Simulation summary

cubic In2O3 by HSE06 => computed minimum direct energy gap 2.63 eV, computed fundamental gap including spin–orbit effects 2.62 eV, D_calc 7.07 g/cm³, E_hull (compound itself excluded from the hull) -533 meV/atom [measured: optical gap = 3.75 eV (undoped), band gap = 2.8 eV (cubic, direct), density = 7.179 g/cm³ (D5_3)]
CaBeO2 (P3121) by HSE06 => computed minimum direct energy gap 7.08 eV